First-principles data

[HSE06] interstitial H near the interface of amorphous Al2O3 on β-Ga2O3(-201), 4.2 Å into the amorphous Al2O3 from interface 2, bonded to 1 O at charge +1, bonded to 2 Al at charge -1 (remark: one site in one model; this method missed its lab check): isotropic 1H hyperfine splitting constant of the atom bearing the most spin density, in the 0 charge state = 1252.7 MHz
[HSE06] interstitial H near the interface of amorphous Al2O3 on bixbyite In2O3(001), 2.1 Å into the bixbyite In2O3 from interface 1, bonded to 1 O at charge +1, bonded to 1 In at charge -1 (remark: one site in one model; this method missed its lab check): isotropic 1H hyperfine splitting constant of the atom bearing the most spin density, in the 0 charge state = 1195.7 MHz
[HSE06] near-interface H_i at the Al₀.₂₅Ga₀.₇₅N(0001)/Al₂O₃ interface, 2.1 Å into the amorphous Al2O3 from interface 2, the N face, (000-1), of Al0.25Ga0.75N against Al2O3, bonded to 1 O at charge +1, bonded to 2 Al at charge -1 (remark: one site in one model; this method missed its lab check): isotropic 1H hyperfine splitting constant of the atom bearing the most spin density, in the 0 charge state = 1266.9 MHz